Computed values

crystal	symmetry	case	functional	remark	result
Co6CuAg	Pmm2	at 10 GPa	DFT (r2SCAN)	-	DOS near EF (about ±0.2 eV) 0.658 states/eV per atom; electron spin polarization in an energy window around EF -58.79 %; highest spin magnetic moment among all atomic sites 2.000 μB
rhombohedral InAlSe3	R3m	-	r2SCAN+D3(BJ)	-	volume 24.8 Å3/atom
triclinic C14H14PtO16	P-1	-	r2SCAN+rVV10	-	volume 9.3 Å3/atom
ordered CdS0.5Se0.5	-	two-dimensional (2D) nanosheet	HSE06@PBE	-	theoretical minimum direct band gap 2.658 eV
tetragonal ZnZr4Hf	P4/mmm	biaxially strained by +0.75% in the (100) plane	DFT (r2SCAN)	-	DOS near EF (about ±0.2 eV) 1.243 states/eV per atom; strain energy 1.083 meV per atom; average of the two in-plane principal stresses (tension taken as positive) 1.129 GPa
rhombohedral Rh3VCa2	R-3m	-	SevenNet-0 (machine-learned potential)	-	formation energy from the elements -0.40 eV/atom
rhombohedral MnZnNa2Cl6	R3	-	DFT (r2SCAN)	doubtful: it includes the strain energy of another functional's geometry	formation energy from the elements -1.69 eV/atom
Ir3Fe3Pd	Cmcm	at 9 GPa	TM	-	DOS near EF (about ±0.4 eV) 0.987 states/eV per atom; highest spin magnetic moment among all atomic sites 2.647 μB
trigonal NiCoFe	P3m1	using the RuCoNi cell parameters	DFT (PBEsol)	-	average nearest-neighbor distance 2.480 Å; mean distance between the iron site and the 12 closest atoms 2.567 Å
La8As2Sb2SeS3	C2/m	-	SG4	-	theoretical VBM–CBM gap 0.00 eV
monoclinic BiHg3I3	Pm	under uniaxial strain of -1.5% in the [010] direction	DFT (PBEsol)	-	volume 38.7 Å3/atom
Sr3Cu2Fe2O5S2	I4/mmm	+2% biaxial strain in the (001) plane	SevenNet-l3i5 (machine-learned potential)	-	strain energy 6.663 meV per atom; average of the two in-plane principal stresses (tension taken as positive) 3.516 GPa
Mo3RuIrPt	Amm2	at 12 GPa	revTPSS	-	theoretical VBM–CBM gap 0.00 eV
orthorhombic C6H2Br2N2O	P212121	-	HSE06+D3	-	theoretical minimum direct band gap 3.027 eV
hexagonal Mn2Ge	P63/mmc	spins antiparallel between neighbouring (11-20) planes	optB88-vdW	-	magnetic moment 0.00 μB per atom
C11H20N2S3	P1	-	rVV10	-	density ρ 1.310 g/cm³; average nearest-neighbor distance 1.181 Å; lattice parameter a 6.071 Å; cell parameter along the b axis 7.769 Å; unit cell dimension c 8.025 Å; S-site bond distance averaged over the first neighbor shell 1.680 Å
IrInS4	P2/m	-	DFT (r2SCAN)	-	volume 19.5 Å3/atom
trigonal Be2CdMgSe4	P3m1	-	DFT (r2SCAN)	-	electron band mass 0.21 mₑ
Br	Fmmm	-	TASK	-	theoretical VBM–CBM gap 1.38 eV
monoclinic SnTi2Hf2S10	C2/m	-	rev-vdW-DF2	-	volume 21.1 Å3/atom
W2VS3Se3	Cm	+3% biaxial strain in the (100) plane	r2SCAN+D3(BJ)	-	volume 19.8 Å3/atom
monoclinic BiInHg2Sr	C2/m	biaxially strained by +2% in the (010) plane	DFT (PBEsol)	-	DOS near EF (about ±0.2 eV) 0.307 states/eV per atom; average of the two in-plane principal stresses (tension taken as positive) 0.687 GPa
trigonal ZnHgCdS3	P3m1	-	MACE-MPA-0 (machine-learned potential)	-	lowest ω_opt(Γ) (< 0 if imaginary) 28.88 cm⁻¹
tetragonal YOBr	P4/nmm	-	rev-vdW-DF2	-	volume 20.2 Å3/atom